HSE06 (partly with r²SCAN force constants) + T-matrix and Boltzmann transport run on GaInO4Zn (space group R3m, rhombohedral), As(O), ordered model, (1 Ga + 3 Zn)-coordinated O site, charge -1, no free-carrier scattering, 1e20 defects/cm³, averaged over directions (remark: the same calculation in r2SCAN missed its lab check on dopants that give free carriers; the change in the bonds probably reaches beyond the atoms calculated; the real, disordered material conducts heat much less well) finished: phonon thermal conductivity at 300 K with the defect's mass mismatch but unchanged force constants = 22.9 W/(m K)
HSE06+D3(BJ) run on an O dangling bond (backed by three Hf) with F in place of the O near the interface of amorphous HfO2 on monolayer WS2, 1.9 Å into the amorphous HfO2 from interface 1 (remark: one site in one model; shallow levels aren't counted) finished: stable charge state across the band gap of monolayer WS2 = 0.00 e
binary-encounter-Bethe (BEB) theory on Hartree-Fock orbitals with an ωB97M-V threshold run on gaseous IrCl3(OH), name: trichloro(hydroxo)iridium (remark: not checked against measurements; its ionization threshold is unsure) finished: k_ion (Maxwellian electrons, kBT = 2 eV) = 1.9e-16 m³/s, k_ion (Maxwellian electrons, kBT = 3 eV) = 2e-15 m³/s
rev-vdW-DF2 run on elementary step Mo((CH3)3CN)2(N(CH3)2)2(ads) → Mo((CH3)3CN)2(CH3NCH2)(N(CH3)2)(ads) + H(ads) on CO-precovered Mo(110) (9.1 CO nm⁻²), 1.75 nm² cell finished: breaking C-H bond distance at the TS = 1.57 Å, ν_imag of the transition state (magnitude, slab frozen) = 503 cm⁻¹, Bader charge on the adsorbate in the transition state (net) = 0.42 e, ZPE difference between transition state and initial state = -0.12 eV
LAK on r²SCAN geometries run on amorphous ternary oxide containing indium and zinc in a mole ratio of 2 to 1, O atom (bonded to 3 In and 1 Zn; 2.55 Å from the defect) at an O vacancy holding one H (charge -1; as H on metal; the missing O was bonded to 3 In; nearest metals In at 1.9 Å, In at 2.0 Å, In at 2.7 Å, Zn at 3.0 Å and Zn at 3.1 Å) (remark: such values missed their lab check; a learned potential made the glass; it may ionize in a larger cell; metals trap two of the electrons, and in HSE06 such forms are almost never as stable as charge +1) finished: ¹⁷O quadrupolar coupling constant C_Q = 4.41 MHz
RPBE//r²SCAN+rVV10 run on Si(111) surface with each topmost Si atom capped by a single CH3, etch step (*Si)3Si(CH3) + HF(g) → (*Si)2SiF(CH3) + *SiH (HF breaking the Si-Si back bond), 1.15 nm² cell (remark: not checked against measurements) finished: product energy relative to the separated reactants at the best site found = 0.72 eV
harmonic transition-state theory on optB88-vdW//rev-vdW-DF2 run on SiHCl3* → SiHCl2* + Cl* step on ZrSi2(021) with Si termination and axes c < a < b (remark: the same calculation in rev-vdW-DF2 missed its lab check on barriers; the saddle is mainly another motion than the bond's breaking) finished: log10 k_fwd (s⁻¹) at 200 °C = 8.4, log10 k_fwd (s⁻¹) at 300 °C = 9.1, log10 k_fwd (s⁻¹) at 400 °C = 9.5, log10(k_rev/s⁻¹) at 300 °C, per site at unit coverages = -3.3, log10 of the fraction of gas-phase collisions with the surface that lead to reaction at 300 °C = -3.1
transition-state theory on HSE06-D3(BJ)//r²SCAN+rVV10 run on (100) HfF4, ligand transfer F* + SiCl3(CH3) → Cl* + SiFCl2(CH3), which hands Cl to a top Hf atom (originally bonded to 6 F), 1.52 nm² cell (remark: r2SCAN+rVV10 missed its lab check on barriers) finished: log10 of the pseudo-first-order rate constant in s⁻¹ per free site, from the gas at 1 Torr and 150 °C = -2.6, log10 of the pseudo-first-order rate constant in s⁻¹ per free site, from the gas at 1 Torr and 250 °C = -2.2, log10 of the pseudo-first-order rate constant in s⁻¹ per free site, from the gas at 1 Torr and 350 °C = -1.8, base-10 logarithm of the forward rate constant in s⁻¹ at 150 °C, with the adsorbed state as the initial state = 1.7, base-10 logarithm of the forward rate constant in s⁻¹ at 250 °C, with the adsorbed state as the initial state = 3.6, base-10 logarithm of the forward rate constant in s⁻¹ at 350 °C, with the adsorbed state as the initial state = 4.9
r²SCAN with half a core hole run on amorphous ternary oxide containing indium and zinc in a mole ratio of 1 to 3, O atom (neighbours Zn at 1.98 Å (which has 4 O), Zn at 2.04 Å (4 O), In at 2.20 Å (6 O), In at 2.24 Å (5 O)), defect-free, quenched sample 6, 1 eV broadening, energy scale calibrated to ZnO's measured peak (remark: not checked against measurements; a learned potential made the glass) finished: O K-edge absorption cross section at the 1st of 2 peaks = 0.99 Mb, σ_peak (O K-edge, 2nd of 2 peaks) = 0.96 Mb
PBEsol on r²SCAN+rVV10 geometries run on perovskite CaTiO3 with 6 Ca replaced by Pb in a supercell of 8 formula units, one quasi-random cell, stress-free, space group Pmm2, pseudocubic axes a ≤ b ≤ c (remark: not checked against measurements; functionals give different forms of the perovskite cell) finished: average lead Born charge along a = 3.49 e, mean Pb BEC along b = 3.72 e, mean Z*cc(Pb) = 3.37 e, average calcium Born charge along a = 2.80 e, mean Ca BEC along b = 2.51 e, mean Z*cc(Ca) = 2.79 e
r2SCAN run on amorphous Ga-Zn oxide (Ga:Zn = 1:1), O atom (neighbours Ga at 1.83 Å (which has 4 O), Ga at 1.88 Å (4 O), Zn at 1.97 Å (5 O)), defect-free, quenched sample 7 (remark: not checked against measurements; a learned potential made the glass) finished: initial-state contribution to the O 1s binding energy shift from the average over O atoms in the defect-free film = 0.19 eV
r²SCAN-D4/SMD//B3LYP-D4 run on Br2 oxidation of the Si–H bond in Si(OSiH3)3-H in water (cluster model of native oxide on Si), 3 further explicit waters, etchant at 1 mol/L, one-step oxidation (remark: this method missed its lab check) finished: relative Gibbs energy of the pre-reactive complex (25 °C, separated reactants as zero) = 33.8 kJ/mol, Gibbs energy of the transition state relative to the separated reactants (Si-O forms, H-Br forms, Si-H breaks and Br-Br breaks, 25 °C) = 56.9 kJ/mol, Gibbs free energy change from the separated reactants to the product complex at 25 °C = -236.5 kJ/mol
RPBE run on Ge dangling bond backed by two O and one Ge near the GeO2/Ge(001) interface (model 2), 1.1 Å into the amorphous GeO2 from interface 1, total charge 0, reaction: Ge• + HCl → Ge-Cl + H (remark: one path at one site in one model; the released atom ends up bonded, not free; may include a change elsewhere in the stack; the start is hardly a minimum; not checked against measurements) finished: Ea (forward) = 0.00 eV
r2SCAN run on amorphous Ga-Zn oxide (Ga:Zn = 1:5), Zn atom (neighbours O at 1.92, 1.98, 2.02 and 2.06 Å; nearest metal Zn at 2.70 Å; 7.05 Å from the defect) at an O vacancy holding one H (charge 0; as H on metal; the missing O was bonded to 2 Ga and 1 Zn; nearest metals Ga at 1.9 Å, Ga at 2.1 Å, Zn at 2.5 Å, Zn at 2.8 Å and Zn at 2.8 Å) (remark: not checked against measurements; a learned potential made the glass; it may ionize in a larger cell; the isotropic part lacks core polarization; this form is never the stable one in HSE06) finished: A_iso(⁶⁷Zn) = 11.2 MHz, principal ⁶⁷Zn hyperfine coupling constant of smallest magnitude = 11.0 MHz, principal ⁶⁷Zn hyperfine coupling constant of intermediate magnitude = 11.1 MHz, ⁶⁷Zn HFC tensor principal value of greatest magnitude = 11.5 MHz
r²SCAN molecular dynamics run on mixed NH2/OH/NH-terminated a-Si2N2O (1.7, 3.4 and 3.4 per nm² respectively), recoil ejection of H from the surface, kick along the outward normal to the H atom, which has 1 H-N bond to the surface and is outermost, 1.18 nm² cell at 0 K (remark: not checked against measurements; a learned potential made the glass; from the kinematics of one elastic head-on hit from behind, so not a sputtering threshold) finished: lowest helium ion kinetic energy that can impart the threshold recoil = 8.56 eV, lowest neon ion kinetic energy that can impart the threshold recoil = 30.4 eV, lowest argon ion kinetic energy that can impart the threshold recoil = 57.3 eV, lowest krypton ion kinetic energy that can impart the threshold recoil = 117 eV, lowest xenon ion kinetic energy that can impart the threshold recoil = 182 eV, threshold incident electron energy Eth for knock-on ejection = 2.52 keV
PBEsol on rescaled r²SCAN geometries run on HfN (space group Fm-3m), free-standing 2.93 nm thick (100) film, 13 atomic layers, 300 K, current along [011] (remark: not checked against measurements) finished: ballistic conductance per unit width G/W = 39.0 G₀/nm, ballistic conductance per unit area = 1.04 ×10¹⁵ S/m², per-area ballistic conductance ratio (G/A)/(G/A)_bulk = 0.886, conductivity relative to bulk at the same constant relaxation time = 0.802
binary-encounter-Bethe (BEB) theory on Hartree-Fock orbitals with an ωB97M-V threshold run on gaseous SbCl2(OtBu), name: (tert-butoxo)dichloroantimony (remark: this method missed its lab check) finished: peak electron-impact total ionization cross section (TICS) = 21.9 Å²
r2SCAN run on zinc-blende AlAs (space group F-43m), C on As's site next to interstitial H, charge -2, C2v symmetry, local vibrational mode: the 10th highest of 14, mostly of atoms other than the defect's H and C, in a phonon gap finished: mode kinetic energy fraction on Al at 1.79 Å from the defect H atom (higher value of 2 such neighbors) = 0.17, KE(Al)/KE(mode) for Al at 1.79 Å from defect H (lower ratio of 2 such atoms) = 0.16, mode kinetic energy fraction on Al at 1.98 Å from the defect C atom (higher value of 2 such neighbors) = 0.15, KE(Al)/KE(mode) for Al at 1.98 Å from defect C (lower ratio of 2 such atoms) = 0.14, normalised kinetic energy distribution (KED) weight of the Al atom contributing more to the mode out of 2 nearby = 0.07, modal KE fraction (nearby Al, lower value of 2) = 0.06
DD-PBE0 on HSE06 geometries run on B1 MgO, N(O)–Na(Mg), charge 0, spin 1, about C2v symmetry, nucleus: Na with 5 O at 2.15 to 2.22 Å and 1 N at 2.24 Å, part of the defect, 2.24 Å from the atom with the most spin finished: ²³Na nuclear quadrupole coupling constant = 2.55 MHz, Voronoi atomic spin population ρ = 0.023 electrons
RPBE//r²SCAN+rVV10 run on NiAl(110) surface carrying 1.1 Br atoms per nm² on its terrace, etch step *Ni + *Br → NiBr(g) (the Ni is an adatom, and takes Br from the terrace), 0.92 nm² cell (remark: not checked against measurements; another form of the site takes a further ligand with no barrier; the open-shell product is less sure) finished: ΔE_rxn (to separated products) = 2.23 eV
LAK on r²SCAN geometries run on a-InGaZnO (In:Ga:Zn = 1:3:6), Zn atom (bonded to 4 O; 3.47 Å from the defect) at interstitial H (charge -1; as a hydroxyl; nearest metals Ga at 2.5 Å, Zn at 2.7 Å, Ga at 2.8 Å, Zn at 2.9 Å and In at 2.9 Å) (remark: such values missed their lab check; a learned potential made the glass; metals trap two of the electrons, and in HSE06 such forms are almost never as stable as charge +1; includes a lasting rearrangement of the glass) finished: QCC C_Q for Zn-67 = 19.0 MHz
r2SCAN run on a-InGaZnO (In:Ga:Zn = 3:1:1), Zn atom (bonded to 4 O; 3.81 Å from the defect) at interstitial H (charge -1; as H on metal; nearest metals In at 1.9 Å, In at 1.9 Å, Ga at 3.2 Å, Ga at 3.3 Å and Ga at 3.3 Å) (remark: such values missed their lab check; a learned potential made the glass; usually not the lowest form at this charge) finished: QCC C_Q for Zn-67 = 33.7 MHz, asymmetry parameter of the nuclear quadrupole interaction = 0.60
r²SCAN ΔSCF on HSE06 geometries run on amorphous Al2O3 on amorphous InGaZn4O7, O atom (bonded to 3 In at 2.07 to 2.15 Å; 2.4 Å from the defect's centre; 2.6 Å into the amorphous InGaZn4O7 from the interface) at an O vacancy (charge 0; 1.4 Å into the amorphous InGaZn4O7 from the interface) in a stack (remark: atoms' shifts narrowly missed their lab check; one small model of the interface) finished: ΔBE(O 1s) vs. the interior mean of defect-free amorphous InGaZn4O7 = -0.42 eV
rev-vdW-DF2 run on CH2 adsorbed on Al/Ru-terminated RuAl(110) finished: nearest-neighbour C_ads–Ru_surf distance = 2.10 Å, nearest-neighbour C_ads–Al_surf distance = 2.21 Å, maximum C–H bond distance in the adsorbate = 1.12 Å
binary-encounter-Bethe (BEB) theory on Hartree-Fock orbitals with an ωB97M-V threshold run on gaseous NFCl, name: chlorofluoronitrogen (remark: this method missed its lab check) finished: peak electron-impact total ionization cross section (TICS) = 5.29 Å²
RPBE on r²SCAN+rVV10 geometries run on short-circuited Mo(110)/Pca2_1-Hf0.5Zr0.5O2(001)/Mo(110) heterostructure, 8 cation planes thick, ordered alloy, bcc Mo strained to fit the film, single domain, polarization counted from cubic fluorite, with In in place of all the outermost cations and 1/2 O removed for each outermost cation at its top interface, polarized away from the top interface (remark: the same calculation in HSE06 missed its lab check; an interface reacted) finished: n-type SBH (polarization away from the interface) = 3.03 eV, electron Schottky barrier height with polarization pointing toward the interface = 1.24 eV, hole injection barrier at the electrode from which the polarization points away = 1.00 eV, hole injection barrier at the electrode to which the polarization points = 2.79 eV
PBEsol on HSE06 geometries run on beta-Ga2O3 (space group C2/m, monoclinic), Os(Ga), charge +2, spin 3/2, on the Ga site with 6 O at a mean 2.00 Å, about Cs symmetry, nucleus: Ga with 4 O at 1.81 to 1.93 Å, 3.47 Å from the atom with the most spin, mean of 2 alike (remark: the isotropic part lacks core polarization) finished: ⁶⁹Ga isotropic hyperfine coupling = 10.9 MHz, ⁶⁹Ga anisotropic hyperfine parameter b (A∥ = a + 2b) = 1.07 MHz
TASK run on V_O with 2 N substituting for 2 adjacent O, near the amorphous SiO2/amorphous InGaZnO4 interface, 6.4 Å into the amorphous InGaZnO4 from interface 1 (remark: one site in one model; one charge is only metastable; the defect moves or rebonds away from this site; a nearby site is lower; a lower state of another sort isn't counted; includes a wider rearrangement of the stack; an unsure charge correction; the same calculation in HSE06 missed its lab check) finished: Fermi level above the amorphous InGaZnO4 VBM at which charge states +5 and +4 have equal formation energy = 3.56 eV
HSE06 run on hexagonal La2O3 (space group P-3m1), F on O's site, on the O site with 6 La neighbours at a mean 2.73 Å, net spin 0 μB at charge +1 and 1 μB at charge 0 (remark: the host also self-traps holes; such values missed their lab check) finished: full width at half maximum of the emission band at 0 K for hole capture at charge 0 = 0.48 eV
ωB97M-V/SMD//B3LYP-D4 run on the aqueous cleavage of the Ga-O bond of GaCl2(H2O)-OGa(OH)2(H2O) (a cluster model of Ga2O3) by HF, 3 further explicit waters, etchant at 1 mol/L, a path on which the metal first binds the new group (remark: this method missed its lab check; the metal has fewer neighbors than in many solids, so may react far more easily than its film; the metal may hold too few waters; ωB97M-V's barriers on metals are below measured ones; forms with a further bridge, which can be much lower, were left out) finished: Gibbs free energy of activation ΔG‡ at 25 °C for the greatest climb from the reactants or any previously reached minimum = 21.8 kJ/mol, log10 of the Eyring rate constant per bond (s⁻¹) at 25 °C and 1 M etchant = 9.0
r²SCAN+rVV10 run on Al-doped antipolar orthorhombic Pbca Hf0.5Zr0.5O2 with 12.5% Al on the cation sites and 3.12% charge-compensating O vacancies on the O sites, clamped to the polar phase's (111) plane at 0% biaxial strain, in its own lowest orientation, one quasi-random Hf14Zr14Al4O62 cell (remark: not checked against measurements) finished: shortest axis of the pseudocubic unit cell = 4.983 Å, intermediate pseudocubic lattice constant = 5.036 Å, largest of the three pseudocubic cell lengths = 5.210 Å
r²SCAN+rVV10 on rev-vdW-DF2 geometries run on pristine Ir(111), ordered monolayer of the thiol C7H8S (R-SH → RS* + ½ H2, R = benzyl), 3.93 molecules per nm², 2 per cell (remark: not checked against measurements; a thicker slab probably binds a little more strongly) finished: energy change per molecule on reaction of the gas with the uncoated surface (negative if energy is released) = -2.33 eV